NaGd$_{2}$TaO$_{6}$ [P2$_{1}$/c], 155Gd Mössbauer spectrum | DFT (r2SCAN) | Gd isomer shift relative to the SmPd$_{3}$ source 0.55 mm/s | eQV_zz(Gd) 8.57 mm/s | V$_{zz}$(Gd) 19.5 ×10²¹ V/m² | asymmetry parameter of the electric field gradient at Gd 0.97
CsGdO$_{2}$ [R$\bar{3}$m], 155Gd Mössbauer spectrum | DFT (r2SCAN) | Gd isomer shift relative to the SmPd$_{3}$ source 0.52 mm/s | eQV_zz(Gd) 9.28 mm/s | V$_{zz}$(Gd) 21.1 ×10²¹ V/m² | asymmetry parameter of the electric field gradient at Gd 0.00
Fr$_{2}$KGdCl$_{6}$ [Fm$\bar{3}$m], 155Gd Mössbauer spectrum | r2SCAN+rVV10 | Gd isomer shift relative to the SmPd$_{3}$ source 0.50 mm/s | eQV_zz(Gd) 0.00 mm/s
KGdO$_{2}$ [R$\bar{3}$m], 155Gd Mössbauer spectrum | DFT (r2SCAN) | Gd isomer shift relative to the SmPd$_{3}$ source 0.50 mm/s | eQV_zz(Gd) 7.79 mm/s | V$_{zz}$(Gd) 17.7 ×10²¹ V/m² | asymmetry parameter of the electric field gradient at Gd 0.00
RbGdO$_{2}$ [R$\bar{3}$m], 155Gd Mössbauer spectrum | DFT (r2SCAN) | Gd isomer shift relative to the SmPd$_{3}$ source 0.51 mm/s | eQV_zz(Gd) 8.34 mm/s | V$_{zz}$(Gd) 18.9 ×10²¹ V/m² | asymmetry parameter of the electric field gradient at Gd 0.00
Gd$_{3}$Cu$_{3}$Sb$_{4}$ [I$\bar{4}$3d], 155Gd Mössbauer spectrum | DFT (r2SCAN) | Gd isomer shift relative to the SmPd$_{3}$ source 0.58 mm/s | eQV_zz(Gd) 2.95 mm/s | V$_{zz}$(Gd) 6.69 ×10²¹ V/m² | asymmetry parameter of the electric field gradient at Gd 0.01
Gd$_{2}$UN$_{4}$ [Pbam], 155Gd Mössbauer spectrum | DFT (r2SCAN) | Gd isomer shift relative to the SmPd$_{3}$ source 0.49 mm/s | eQV_zz(Gd) -5.14 mm/s | V$_{zz}$(Gd) -11.7 ×10²¹ V/m² | asymmetry parameter of the electric field gradient at Gd 0.05
GdBe$_{13}$ [Fm$\bar{3}$c], 155Gd Mössbauer spectrum | DFT (r2SCAN) | Gd isomer shift relative to the SmPd$_{3}$ source 0.48 mm/s
GdNiSb [F-43m], 155Gd Mössbauer spectrum | DFT (r2SCAN) | Gd isomer shift relative to the SmPd$_{3}$ source 0.42 mm/s | eQV_zz(Gd) -0.01 mm/s | V$_{zz}$(Gd) -0.021 ×10²¹ V/m² | asymmetry parameter of the electric field gradient at Gd 0.00
GdSBr [P2$_{1}$/c], 155Gd Mössbauer spectrum | r2SCAN+rVV10 | Gd isomer shift relative to the SmPd$_{3}$ source 0.56 mm/s | eQV_zz(Gd) 4.09 mm/s | V$_{zz}$(Gd) 9.29 ×10²¹ V/m² | asymmetry parameter of the electric field gradient at Gd 0.78
GdYS$_{3}$ [Pnma], 155Gd Mössbauer spectrum | DFT (r2SCAN) | Gd isomer shift relative to the SmPd$_{3}$ source 0.61 mm/s | eQV_zz(Gd) -4.22 mm/s | V$_{zz}$(Gd) -9.59 ×10²¹ V/m² | asymmetry parameter of the electric field gradient at Gd 0.26
GdAg$_{2}$CrO$_{4}$ [P$\bar{3}$m1], 155Gd Mössbauer spectrum | DFT (r2SCAN) | Gd isomer shift relative to the SmPd$_{3}$ source 0.40 mm/s | eQV_zz(Gd) 1.93 mm/s | V$_{zz}$(Gd) 4.39 ×10²¹ V/m² | asymmetry parameter of the electric field gradient at Gd 0.00
GdVO$_{3}$ [Pc], 155Gd Mössbauer spectrum | DFT (r2SCAN) | Gd isomer shift relative to the SmPd$_{3}$ source 0.67 mm/s | eQV_zz(Gd) 6.25 mm/s | V$_{zz}$(Gd) 14.2 ×10²¹ V/m² | asymmetry parameter of the electric field gradient at Gd 0.27
Gd$_{3}$CuSiS$_{7}$ [P6$_{3}$], 155Gd Mössbauer spectrum | DFT (r2SCAN) | Gd isomer shift relative to the SmPd$_{3}$ source 0.62 mm/s | eQV_zz(Gd) -4.63 mm/s | V$_{zz}$(Gd) -10.5 ×10²¹ V/m² | asymmetry parameter of the electric field gradient at Gd 0.84
LiBaGdO3 [Cmcm], 155Gd Mössbauer spectrum | DFT (r2SCAN) | Gd isomer shift relative to the SmPd$_{3}$ source 0.46 mm/s | eQV_zz(Gd) 5.85 mm/s | V$_{zz}$(Gd) 13.3 ×10²¹ V/m² | asymmetry parameter of the electric field gradient at Gd 0.36
LiGd$_{2}$OsO$_{6}$ [P2$_{1}$/c], 155Gd Mössbauer spectrum | DFT (r2SCAN) | Gd isomer shift relative to the SmPd$_{3}$ source 0.56 mm/s | eQV_zz(Gd) -6.29 mm/s | V$_{zz}$(Gd) -14.3 ×10²¹ V/m²